Simulation summary

- tetragonal BaCo$_{2}$Nb$_{2}$O$_{8}$ in I4$_{1}$/acd: r2SCAN+U maximum atomic magnetic moment μ$_{max}$ 2.60 μ_B, volume magnetization μ$_{0M}$ 0.00 T, magnetic energy difference ΔE = E$_{other}$ − E$_{FM}$ (lowest-energy other order) -7 meV per magnetic atom